Computed values

We ran r2SCAN on LiCuHfSe3 in #11 and found that its m_h* along b is 0.31 m_e, its hole mass along an axis tilted 19° from [101] is 2.7 m_e and its hole mass along an axis tilted 8° from [10−1] is 11 m_e.
We ran r2SCAN on Na2BaOsO5 in Immm and found that its a-axis hole effective mass is 3.0 m_e, its m_h* along b is 6.0 m_e and its effective mass of holes in the c direction is 8.7 m_e.
We ran r2SCAN on BaSn2F6 in #15 and found that its hole eff. mass (14° from bc-plane normal) is 1.9 m_e, its m_h* along b is 5.6 m_e and its valence-band hole effective mass at an angle of 14° to c is 5.9 m_e.
When NaRu(PO4)2 in #148 is calculated with r2SCAN, the hole effective mass m_h* in the (001) plane is 4.5 m_e and the effective mass of holes in the c direction is 23 m_e.
We ran r2SCAN on Rb3Cu2MgCl9 in #164 and found that its hole effective mass m_h* in the (001) plane is 1.8 m_e and its effective mass of holes in the c direction is 1.4 m_e.
We ran r2SCAN on Cs2K2Au2O in #12 and found that its m_h* along b is 2.5 m_e and its effective mass of holes in the c direction is 13 m_e.
We ran r2SCAN on VCoAs in Pnma and found that its m_h* along b is 1.3 m_e, its effective mass of holes in the c direction is 2.6 m_e and its a-axis hole effective mass is 5.0 m_e.
We ran r²SCAN+rVV10 on TbMgInCl6 in P-31c and found that its hole effective mass m_h* in the (001) plane is 1.3 m_e and its effective mass of holes in the c direction is 0.70 m_e.